Calculated properties

## a perfect crystal of fcc Cu, pulled normal to (553) at 0 K with the lateral lattice held and no shear, in its smallest cell, which allows no slip, tension positive
DFT-r2SCAN results
σ_n at ε = 30%: 22.6 GPa
σ_n at ε = 33%: 21.5 GPa